DFT results

Ir (iridium) [#225], freestanding 3.08-nm-thick (100)-oriented thin film, thickness 16 ML, temperature 300 K, current direction [011] by PBEsol + non-self-consistent spin-orbit coupling on rescaled r2SCAN geometries (remark: not checked against measurements) → ballistic conductance per unit width at E − E$_F$ = -0.2 eV 57.9 G₀/nm, ballistic conductance per unit width at E − E$_F$ = -0.1 eV 58.3 G₀/nm, ballistic conductance per unit width at E − E$_F$ = +0.1 eV 59.7 G₀/nm, ballistic conductance per unit width at E − E$_F$ = +0.2 eV 60.2 G₀/nm
Rh (metallic rhodium) [#225], freestanding 0.66-nm-thick (111)-oriented thin film, 3 layers of atoms, upper face decorated with ordered oxygen adatoms (8 nm⁻²), J ∥ [10$\bar{1}$], T = 300 K by r²SCAN (remark: not checked against measurements; magnetic here, unlike the bulk, perhaps spuriously; functionals differ widely on its moments) → ballistic conductance per unit width at E − E$_F$ = -0.2 eV 12.9 G₀/nm, ballistic conductance per unit width at E − E$_F$ = -0.1 eV 12.6 G₀/nm, ballistic conductance per unit width at E − E$_F$ = +0.1 eV 11.2 G₀/nm, ballistic conductance per unit width at E − E$_F$ = +0.2 eV 10.9 G₀/nm
Ru (elemental ruthenium) [#194], freestanding 0.47-nm-thick (10$\bar{1}$0)-oriented thin film, thickness 4 atomic layers, two Ru-terminated surfaces, each cut 0.78 Å above the underlying layer, T = 300 K, I ∥ [0001] by RPBE on rescaled r2SCAN geometries (remark: not checked against measurements) → ballistic conductance per unit width 11.5 G₀/nm, area-normalized ballistic conductance 1.89 ×10¹⁵ S/m², Sharvin conductance per unit area relative to the bulk value 1.14, conductivity relative to bulk at the same constant relaxation time 0.740
Cu (copper) [#225], freestanding 0.89-nm-thick (100)-oriented thin film, thickness 5 ML, temperature 300 K, current direction [011] by r²SCAN (remark: not checked against measurements) → ballistic conductance per unit width at E − E$_F$ = -0.2 eV 12.3 G₀/nm, ballistic conductance per unit width at E − E$_F$ = -0.1 eV 12.5 G₀/nm, ballistic conductance per unit width at E − E$_F$ = +0.1 eV 13.6 G₀/nm, ballistic conductance per unit width at E − E$_F$ = +0.2 eV 14.0 G₀/nm
CoSi$_2$ (cobalt disilicide) [#225], freestanding 1.23-nm-thick (111)-oriented thin film, conduction along [1$\bar{2}$1] at 300 K, slab of 12 atomic layers cleaved to leave Si 0.77 Å above the underlying Co plane on each face, ordered array of 8.2 Cl adatoms per nm² on the upper face by RPBE on rescaled r2SCAN geometries (remark: not checked against measurements) → ballistic conductance per unit width 10.9 G₀/nm, area-normalized ballistic conductance 0.676 ×10¹⁵ S/m², Sharvin conductance per unit area relative to the bulk value 0.848, conductivity relative to bulk at the same constant relaxation time 0.662, ballistic conductance normalised by that of the bare film for the same transport direction 0.814
RuAl [Pm-3m], free-standing 0.78 nm thick (111) film, 9 atomic layers, both faces Al-terminated, with 6.5 N atoms/nm² adsorbed in an ordered layer on the top face, 300 K, current along [1-21] by r²SCAN (remark: not checked against measurements; the adsorbed layer is unstable against desorbing as molecules) → ballistic conductance per unit width 4.25 G₀/nm, area-normalized ballistic conductance 0.425 ×10¹⁵ S/m², Sharvin conductance per unit area relative to the bulk value 0.311, conductivity relative to bulk at the same constant relaxation time 0.166, ballistic conductance normalised by that of the bare film for the same transport direction 0.849